* cubic cesium lead fluoride [Pm-3m], +1.5% biaxial strain in the (001) plane, other dimensions held: PBE+D3(BJ) calculated bandgap 2.88 eV